Calculated properties

Within r2SCAN+rVV10, GaBH<sub>4</sub> (space group #216) is found to have a cell volume per atom of 10.7 Å³ per atom. Within DFT-LDA, an Ac<sub>2</sub>Pd<sub>6</sub>Si(110) slab (space group #59) is found to have a work function Φ of 4.06 eV. Ruddlesden-Popper Ba<sub>2</sub>SnO<sub>4</sub> (space group #139) was studied in r2SCAN meta-GGA, where its shear modulus G equals 56 GPa and its Young's modulus E equals 144 GPa. Within r2SCAN meta-GGA, a B35 CoSn(0001) slab (slab: large) is found to have an adsorption energy E<sub>ads</sub> of F at the r2SCAN level of -1.03 eV. The (100) surface of Sr3GaSb3 (space group P21/c) was studied in the study of adsorption in HSE06 (starting from r2SCAN+rVV10's structures), where its O adsorption energy (HSE06) equals -0.13 eV, its S adsorption energy (HSE06) equals -1.22 eV and its ΔΔE_ads(O − S) from HSE06 hybrid DFT equals 1.09 eV. Ti<sub>5</sub>O<sub>7</sub> (space group #12) was studied in r2SCAN meta-GGA, where its cell volume per atom equals 10.1 Å³ per atom. Within HSE06 hybrid DFT, LiAs3O8 (space group P21/c) is found to have a net magnetization of 0.00 μB per atom. Within r2SCAN meta-GGA, Sc7Ta8N16 (space group R-3m) is found to have a specific surface energy of the easiest face in its most favourable termination of 0.89 J/m2 and a work function of the most stable termination of the lowest-energy surface of 6.22 eV. A dilute As solute in Co3NiSi4 (space group Pm) was studied in r2SCAN meta-GGA, where its enthalpy of dissolution per As atom equals 0.47 eV, its dissolution energy of arsenic at saturation equals 0.64 eV, its change in supercell volume due to one As atom equals 3.5 Å³ and its ΔH<sub>sol</sub>(saturation) − ΔH<sub>sol</sub>(elemental reference) equals 0.17 eV. a LiPtBi(0001) slab (space group #194) (alternative termination) was studied in r2SCAN+rVV10, where its work function Φ equals 3.56 eV. Within r2SCAN+rVV10, Ag<sub>2</sub>HgSiTe<sub>4</sub> (space group #82) is found to have a ΔE<sub>f</sub> of -0.10 eV atom⁻¹. a CoIr<sub>2</sub>(0001) slab (space group #194) was studied in r2SCAN meta-GGA, where its work function Φ equals 5.36 eV.